Ge2SiSn in P3m1, trigonal, Sn-site In (site 3 of 3), 1 in 9 | WC | computed gap between filled and empty levels: 0.000 eV
CoPt3Ge2Si2 in Pm | GGA-PBEsol | density of states within about 0.4 eV of the Fermi level: 0.279 states/eV per atom
Y2ScInAlN5 in Imm2 | GGA-PBEsol | energy of formation: -1.26 eV/atom
ClK in Pm-3m, cubic, K-site Ba, 1 in 16 | MACE-MPA-0 (machine-learned potential) | substitution energy: -0.80 eV
MgInAlO4 in Imma | r²SCAN | lattice constant a: 5.919 Å | lattice constant b: 6.128 Å | lattice constant c: 8.599 Å
AlGaN4Y2 in Cm, monoclinic | PET-OMat-S+D3(BJ) (machine-learned potential) | volume: 14.5 Å³/atom
AlCNbSi in R3m, rhombohedral, neutral Al antisite on the Si site, 28-atom cell | GGA-PBEsol | mean outward shift of the defect site's first shell of neighbours: -0.009 Å | largest shift of a host atom: 0.066 Å
GeLaPt in I41md, tetragonal, (110) face, 4.5 Å film | PET-OMat-S (machine-learned potential) | surface energy: 0.90 J/m2
AsPV2 in Amm2, orthorhombic | LAK | density of states within about 0.4 eV of the Fermi level: 0.624 states/eV per atom
NbW in Cmmm, (100) surface, 6.4 Å film | GGA-PBEsol | work function: 3.95 eV
CoNiSi2 in Pmm2, orthorhombic, (110) face, 6.5 Å film | GGA-PBEsol | surface energy: 1.52 J/m2
OPb, neutral missing O atom in a sheet, 36-atom cell, O-rich | GGA-PBE | defect formation energy: 3.50 eV
S3SeSnTa in Pm, monoclinic, two-dimensional structure, 2 layers | LDA (remark: doubtful) | work function: 5.58 eV
AlAsGa2P2 in Cm, monoclinic | GGA-PBEsol (remark: doubtful) | mean electron mass: 0.36 m_e
rock salt PbTe | PBEsol+SOC | computed gap between filled and empty levels: 0.127 eV
KNaTe in Pnma | GGA-PBEsol | computed smallest direct gap: 2.010 eV
AsB2N in C2/m, monoclinic | GFN1-xTB (tight binding) | density of states within about 0.4 eV of the Fermi level: 0.129 states/eV per atom
AlB2Ga3P6 in Cm, monoclinic, neutral missing Ga atom (site 1 of 2), 36-atom cell | PBE+D3(BJ) (remark: doubtful) | net spin moment of the cell: 0.000 μB | largest spin moment on one atom: 0.000 μB
MoN2V in P-3m1, trigonal, neutral missing N atom, 36-atom cell | GGA-PBE | density of states within about 0.4 eV of the Fermi level: 0.485 states/eV per atom
GeTiO4 in Cmmm | GGA-PBEsol | volume: 9.9 Å³/atom
C2SiZr in P63mc, hexagonal, (11-20) face, 4.9 Å film | revPBE (remark: doubtful: it includes the strain energy of another functional's geometry) | surface energy: 1.38 J/m2
BiSbTe3 in P2/m, monoclinic, two-dimensional structure, 1 layer | r²SCAN+D3(BJ) | energy of formation: -0.13 eV/atom
O6SnSr2Ti in I4/m, tetragonal, (100) face, 11.2 Å film | SCAN | electron affinity: 3.48 eV
CuAu-ordered InGaP2 in P-4m2 | GGA-PBEsol | energy of mixing from InP and GaP in the F-43m structure: 23.79 meV/atom